Computed values

Within GGA-PBEsol, TlInF3 (C2/m) is found to have a formation energy of -2.04 eV per atom.
Within PET-OMat-S (machine-learned potential), Pt4Se3S (P-1) is found to have a formation energy of -0.32 eV per atom.
Within GGA-PBEsol, Ti4GaGeN2 (P-6m2) is found to have a formation energy of -1.35 eV per atom.
Within r2SCAN+rVV10, La₂Pt₆Zn (P3̄m1, No. 164) (remark: doubtful: it includes the strain energy of another functional's geometry) is found to have a formation energy of -0.96 eV per atom.
Within SevenNet-l3i5 (machine-learned potential), NiPdZn₁₀ (Imm2, No. 44) is found to have a formation energy of -0.19 eV per atom.
Ca4Al2N (I41/amd) was studied in LDA (remark: doubtful: it includes the strain energy of another functional's geometry), where its formation energy equals -0.60 eV per atom.
SrSnO₃ (Imma, No. 74) was studied in r²SCAN, where its formation energy equals -2.51 eV per atom.
Within GGA-PBEsol, Hg6ZnCd5Se4Te8 (Fmm2) is found to have a formation energy of -0.30 eV per atom.